First-principles data

Formula & Symmetry & System & Method & Remark & Highest Γ-point phonon frequency [cm^-1] \\
\hline
Mo1 Ru1 V6 & Amm2 & - & DFT (PBEsol) & without LO-TO splitting & 314 \\
Ca1 Mn1 P2 Rh1 & I$\bar{4}$m2 & [100] axis strained uniaxially by +0.5% & DFT (PBEsol) & without LO-TO splitting & 396 \\
Cl6 Fr2 In1 Tl1 & Fm$\bar{3}$m & - & DFT (r2SCAN) & without LO-TO splitting & 281 \\
ordered Hf$_{0.5}$Ti$_{0.5}$SeTe & P$\bar{3}$m1 & - & rev-vdW-DF2 & without LO-TO splitting & 262 \\
Ta3In & Pm-3n & - & PET-OMAD-S (machine-learned potential) & without LO-TO splitting & 211 \\
Br4 Cs3 Fr1 & Cmmm & (010) in-plane biaxial strain of -2.25%, no out-of-plane cell relaxation & DFT (r2SCAN) & without LO-TO splitting & 91 \\
KNa2POS3 & Cm & at 1 GPa & DFT (r2SCAN) & without LO-TO splitting & 1026 \\
Cu2SiO3 & Cmc21 & - & DFT (PBEsol) & without LO-TO splitting & 1152 \\
CdSe & R3m & - & DFT (PBEsol) & without LO-TO splitting & 197 \\
CdMnP & P4/nmm & - & MACE-MPA-0 (machine-learned potential) & doubtful: it relaxed to a cell whose proportions differ from the given one's by over 8%; without LO-TO splitting & 335 \\
Ga2AlNAs2 & I-4m2 & at 2.5 GPa & PET-OMat-S (machine-learned potential) & without LO-TO splitting & 460 \\
Ga2PN & P4/mmm & +2.4% biaxial strain in the (001) plane & hybrid DFT (HSE06) & without LO-TO splitting & 425 \\
Ru7Pd & Im-3m & - & DFT (PBEsol) & without LO-TO splitting & 241 \\
ordered Ga$_{1.5}$Al$_{0.5}$NP & R3m & - & DFT (PBEsol) & without LO-TO splitting & 668 \\
ScRhAu2 & P4/mmm & -1.5% uniaxial strain along [110] & PET-MAD-S 1.6 (machine-learned potential) & without LO-TO splitting & 221 \\
LaPdPb2Si & I4mm & on the lattice of LaPdGe2Si & DFT (PBEsol) & without LO-TO splitting & 508 \\
Mo2Ru2CN & Pm & - & PET-OMat-S (machine-learned potential) & without LO-TO splitting & 584 \\
AgBSe2 & C2/m & - & DFT (r2SCAN) & without LO-TO splitting & 993 \\
As1 Ca1 Ge1 Ru2 & I4mm & - & DFT (r2SCAN) & without LO-TO splitting & 283 \\
B1 Pd2 & Pnnm & [001] axis strained uniaxially by +1% & HSEsol & without LO-TO splitting & 589 \\
Al2 B2 P3 Sb1 & R3m & - & DFT (r2SCAN) & without LO-TO splitting & 747 \\
SrMgZn4 & P6/mmm & - & PET-MAD-S 1.6 (machine-learned potential) & without LO-TO splitting & 245 \\
B1 O4 Ta1 & F$\bar{4}$3m & - & PET-OMat-S (machine-learned potential) & without LO-TO splitting & 1134 \\
ordered Hf$_{0.75}$Zr$_{0.25}$Se$_{1.25}$Te$_{0.75}$ & P3m1 & using the Hf$_{3}$TiSe$_{5}$Te$_{3}$ cell parameters & r2SCAN+rVV10 & without LO-TO splitting & 255 \\